Simulation summary

BiFe6O26P6 (space group Pm) by r2SCAN+U → 3p orbital population per P atom (occupied states) 1.0, barycentre of the filled part of the P 3p band referenced to the Fermi energy -5.29 eV, 2p orbital population per O atom (occupied states) 5.1, barycentre of the filled part of the O 2p band referenced to the Fermi energy -3.08 eV
Ca2MgZn3Si4 (space group P-4m2) by r2SCAN meta-GGA → 3d orbital population per Zn atom (occupied states) 9.9, barycentre of the filled part of the Zn 3d band referenced to the Fermi energy -8.00 eV, 3p orbital population per Si atom (occupied states) 3.9, barycentre of the filled part of the Si 3p band referenced to the Fermi energy -3.06 eV
AgCo5S8 (space group F-43m) by r2SCAN meta-GGA → 4d orbital population per Ag atom (occupied states) 9.6, barycentre of the filled part of the Ag 4d band referenced to the Fermi energy -4.37 eV, 3d orbital population per Co atom (occupied states) 7.6, barycentre of the filled part of the Co 3d band referenced to the Fermi energy -1.93 eV, 3p orbital population per S atom (occupied states) 4.6, barycentre of the filled part of the S 3p band referenced to the Fermi energy -3.94 eV
YHfCo2Zn (space group Imm2) by r2SCAN meta-GGA → 4d orbital population per Y atom (occupied states) 2.5, barycentre of the filled part of the Y 4d band referenced to the Fermi energy -2.39 eV, 5d orbital population per Hf atom (occupied states) 3.1, barycentre of the filled part of the Hf 5d band referenced to the Fermi energy -2.09 eV, 3d orbital population per Co atom (occupied states) 7.9, barycentre of the filled part of the Co 3d band referenced to the Fermi energy -1.95 eV
CrAlAsO6 (space group P-31c) by r2SCAN+U → 3p orbital population per Al atom (occupied states) 0.6, barycentre of the filled part of the Al 3p band referenced to the Fermi energy -4.63 eV, 3d orbital population per Cr atom (occupied states) 4.0, barycentre of the filled part of the Cr 3d band referenced to the Fermi energy -2.82 eV, 4s orbital population per As atom (occupied states) 0.7, barycentre of the filled part of the As 4s band referenced to the Fermi energy -10.04 eV
Pd2YB2C (space group I4/mmm) by r2SCAN meta-GGA → 2p orbital population per C atom (occupied states) 3.4, barycentre of the filled part of the C 2p band referenced to the Fermi energy -5.15 eV
RbH2PO2 (space group Pnma) by r2SCAN meta-GGA → 4p orbital population per Rb atom (occupied states) 6.0, mean energy of the filled rubidium 4p states measured from the valence band edge -8.17 eV, 1s orbital population per H atom (occupied states) 1.1, mean energy of the filled hydrogen 1s states measured from the valence band edge -3.71 eV, 3p orbital population per P atom (occupied states) 1.9, mean energy of the filled phosphorus 3p states measured from the valence band edge -4.66 eV
Al2ZnCu5 (space group I4/mmm) by r2SCAN meta-GGA → 3d orbital population per Cu atom (occupied states) 9.8, barycentre of the filled part of the Cu 3d band referenced to the Fermi energy -3.65 eV, 3d orbital population per Zn atom (occupied states) 10, barycentre of the filled part of the Zn 3d band referenced to the Fermi energy -7.81 eV, 3p orbital population per Al atom (occupied states) 2.8, barycentre of the filled part of the Al 3p band referenced to the Fermi energy -4.45 eV
GdY15O24 (space group C2) by r2SCAN meta-GGA → 5d orbital population per Gd atom (occupied states) 1.2, mean energy of the filled gadolinium 5d states measured from the valence band edge -1.99 eV, 4f orbital population per Gd atom (occupied states) 7.1, mean energy of the filled gadolinium 4f states measured from the valence band edge -1.69 eV, 4d orbital population per Y atom (occupied states) 1.2, mean energy of the filled yttrium 4d states measured from the valence band edge -1.98 eV
Tl2Eu (space group P63/mmc) by r2SCAN meta-GGA → 5d orbital population per Eu atom (occupied states) 1.5, barycentre of the filled part of the Eu 5d band referenced to the Fermi energy -3.05 eV, 4f orbital population per Eu atom (occupied states) 6.9, barycentre of the filled part of the Eu 4f band referenced to the Fermi energy -0.47 eV, 6s orbital population per Tl atom (occupied states) 1.2, barycentre of the filled part of the Tl 6s band referenced to the Fermi energy -6.89 eV
In6Ag3Ba2 (space group P-62m) by r2SCAN meta-GGA → 5p orbital population per In atom (occupied states) 2.3, barycentre of the filled part of the In 5p band referenced to the Fermi energy -2.47 eV
Ir2RuMg2Sc5 (space group P4/mbm) by r2SCAN meta-GGA → 3d orbital population per Sc atom (occupied states) 1.9, barycentre of the filled part of the Sc 3d band referenced to the Fermi energy -1.98 eV, 4d orbital population per Ru atom (occupied states) 7.6, barycentre of the filled part of the Ru 4d band referenced to the Fermi energy -1.98 eV, 5d orbital population per Ir atom (occupied states) 8.2, barycentre of the filled part of the Ir 5d band referenced to the Fermi energy -2.81 eV